r²SCAN + harmonic transition-state theory predicts that an extra H atom in amorphous TiSi (mean over cells, no tunneling) (remark: not checked against measurements; for H in metallic glasses such barriers are mostly above the measured ones; a learned potential made the glass; may be off by several orders of magnitude) has a log₁₀ D (D in m²/s) at 25 °C of -25.6, a log₁₀ D (D in m²/s) at 100 °C of -21.7 and a log₁₀ D (D in m²/s) at 400 °C of -14.8.

transition-state theory on RPBE//r²SCAN+rVV10 gives the etch step (*O)3SiH + H2O(g) → (*O)2SiH(OH) + *OH (H2O breaking the Si-O back bond) on OH-terminated α-cristobalite SiO₂(101) (4.9 single silanols/nm²) (1.63 nm^2 surface supercell) (remark: r2SCAN+rVV10 missed its lab check on barriers) a log10 of the rate of passing over the activation barrier in s⁻¹ per available site, gas reactant at 1 Torr, 25 °C of -23.6, a log10 of the rate of passing over the activation barrier in s⁻¹ per available site, gas reactant at 1 Torr, 250 °C of -12.6, a log10 of the rate of passing over the activation barrier in s⁻¹ per available site, gas reactant at 1 Torr, 600 °C of -6.6, a log10 of the first-order rate constant in s⁻¹ for reaction of the adsorbed reactant at 25 °C of -18.4, a log10 of the first-order rate constant in s⁻¹ for reaction of the adsorbed reactant at 250 °C of -5.3 and a log10 of the first-order rate constant in s⁻¹ for reaction of the adsorbed reactant at 600 °C of 1.6.

B2GP-PLYP-D3(BJ)//ωB97X-D3(BJ) gives the gas-phase dissociative ionization e⁻ + PCl2(NHtBu) → PCl2⁺ + NHtBu + 2 e⁻ (remark: not checked against measurements) a thermodynamic threshold (T = 0 K) of 11.89 eV.

HISS gives interstitial H in amorphous InGaZnO4 (mean over samples, Fermi level at the conduction band minimum, against ½H2) (remark: a learned potential made the glass; the activation energy is too high, to judge by measurements) a formation plus migration energy for long-range diffusion, from the lowest-energy site, charge state +1 of 0.72 eV.